Computed values

- gaseous ZnPh2⁺, doublet, cation of: diphenylzinc: ωB97X-D3(BJ) shortest Zn–C bond length (central atom to ligand) 1.908 Å, largest Zn–C separation between centre and ligand 2.029 Å, ∠C–Zn–C 179 degrees
- gaseous ZnCp2, name: bis(cyclopentadienyl)zinc: ωB97X-D3(BJ) shortest Zn–C bond length (central atom to ligand) 2.002 Å, largest Zn–C separation between centre and ligand 3.185 Å, centroid–Zn–centroid angle of the Cp rings 153 degrees
- gaseous ZnMe(nBu)⁺, doublet, cation of: butyl(methyl)zinc: ωB97X-D3(BJ) shortest Zn–C bond length (central atom to ligand) 1.949 Å, largest Zn–C separation between centre and ligand 2.190 Å, ∠C–Zn–C 151 degrees
- gaseous Zn(allyl)⁻, singlet, anion of: (allyl)zinc: ωB97X-D3(BJ) shortest Zn–C bond length (central atom to ligand) 2.289 Å, largest Zn–C separation between centre and ligand 3.667 Å
- gaseous ZnEt2(OH2)⁺, doublet, cation of: aquadiethylzinc: ωB97X-D3(BJ) shortest Zn–C bond length (central atom to ligand) 1.987 Å, largest Zn–C separation between centre and ligand 2.152 Å, distance between the zinc and oxygen atoms 2.079 Å, ∠C–Zn–C 126 degrees, smallest ∠(C–Zn–O) 103 degrees, largest C–Zn–O bond angle 131 degrees